Computed values

Q: What does SevenNet-l3i5 (machine-learned potential) give for tetragonal Cd4FeOTe4 (I-4, #82)?
A: The polycrystalline shear modulus in the Voigt-Reuss-Hill approximation is 10.23 GPa, the polycrystalline Young's modulus (Hill) is 27.96 GPa, the elastic stiffness c11 is 45.25 GPa, the elastic stiffness c12 is 28.12 GPa, the elastic stiffness c13 is 31.16 GPa and the elastic stiffness c33 is 43.35 GPa.

Q: What does DFT-PBEsol give for In incorporated on the Ge sublattice (site 1 of 2) in tetragonal ordered Ge0.25Si0.75 (P-4m2, #115) (1 in 12)?
A: The substitution energy E_sub is 1.19 eV.

Q: What does PET-OMat-S (machine-learned potential) give for hexagonal FeGe2In3Sc3 (P-62m, #189)?
A: The polycrystalline shear modulus in the Voigt-Reuss-Hill approximation is 41.57 GPa, the polycrystalline Young's modulus (Hill) is 106.2 GPa, the elastic stiffness c11 is 131.8 GPa, the elastic stiffness c12 is 49.20 GPa, the elastic stiffness c13 is 62.64 GPa and the elastic stiffness c33 is 102.5 GPa.

Q: What does MS-B86bl give for P incorporated on the Te sublattice (3-fold site) in rhombohedral Sn2Te3 (R-3m, #166) (1 in 21) (remark: doubtful)?
A: The D(E) averaged from about 0.4 eV below to about 0.4 eV above E_F is 0.434 states/eV per atom.

Q: What does DFT-r2SCAN give for tetragonal AlPt8 (I4/mmm, #139)?
A: The heat of formation is -0.34 eV per atom.

Q: What does LAK give for orthorhombic O4SeTe (Pmc21, #26) (remark: doubtful: it includes the strain energy of another functional's geometry)?
A: The formation energy referenced to the Pmc21 phases of SeO2 and TeO2 is -6.678 meV per atom.

Q: What does DFT-PBEsol give for the trigonal F6Tl2Zr(10-10) surface (P-3m1, #164) (5.3 Å film)?
A: The E_vac − E_CBM is 2.04 eV.

Q: What does DFT-PBEsol give for Sc4Cu2ZnAl (R-3m)?
A: The elastic stiffness c33 is 172.4 GPa, the elastic stiffness c44 is 36.25 GPa, the Poisson's ratio (Voigt–Reuss–Hill average) is 0.305, the longitudinal wave velocity of the polycrystalline aggregate is 5.507 km/s, the speed of sound (shear waves, polycrystal) is 2.917 km/s and the θ_D^el is 373.1 K.